Calculated properties

Task: estimate the PBEsol result for Hg3STe2 (P3m1) (remark: without LO-TO splitting).
Answer: ω$_{max}$(Γ) 249 cm⁻¹

Q: What does PET-OMat-S (machine-learned potential) give for Mg$_4$TaAg$_5$ (P4/mmm, tetragonal) (remark: without LO-TO splitting)?
A: The ω$_{max}$(Γ) is 221 cm⁻¹.

Task: estimate the SG4 result for CsY2TlTe4 (P-6m2) (remark: without LO-TO splitting).
Answer: ω$_{max}$(Γ) 191 cm⁻¹

Task: estimate the r2SCAN result for Y$_6$AsS$_4$ (Cmcm, orthorhombic) (remark: without LO-TO splitting).
Answer: ω$_{max}$(Γ) 324 cm⁻¹

Q: What does PET-OMat-S (machine-learned potential) give for Cu$_5$In$_2$Sn (I4/mmm, tetragonal) (remark: without LO-TO splitting)?
A: The ω$_{max}$(Γ) is 216 cm⁻¹.

Q: What does PET-OMAD-S (machine-learned potential) give for Sn$_7$Ge$_5$ (Cm, monoclinic) (remark: without LO-TO splitting)?
A: The ω$_{max}$(Γ) is 178 cm⁻¹.

Q: What does PBEsol give for gadolinium pyrosilicate (C2/m, monoclinic) (remark: without LO-TO splitting)?
A: The ω$_{max}$(Γ) is 1041 cm⁻¹.

Q: What does HSE06 give for Sr4Rh3P (Pmm2) (remark: without LO-TO splitting)?
A: The ω$_{max}$(Γ) is 330 cm⁻¹.

Task: estimate the r2SCAN+D3(BJ) result for CH$_2$ClI (Pna2$_1$, orthorhombic) (at 2 gigapascals) (remark: without LO-TO splitting).
Answer: ω$_{max}$(Γ) 3214 cm⁻¹

Task: estimate the rigid-ion Morse (force field) result for MgAl$_2$ZrO$_6$ (P$\bar{3}$m1, trigonal) (remark: without LO-TO splitting).
Answer: ω$_{max}$(Γ) 931 cm⁻¹

Task: estimate the PET-OMat-S (machine-learned potential) result for Zr$_4$RuGa (P4/mcc, tetragonal) (remark: without LO-TO splitting).
Answer: ω$_{max}$(Γ) 225 cm⁻¹

Q: What does SevenNet-l3i5 (machine-learned potential) give for Au7Mn2 (P-31m) (remark: not the ground state; without LO-TO splitting)?
A: The ω$_{max}$(Γ) is 189 cm⁻¹.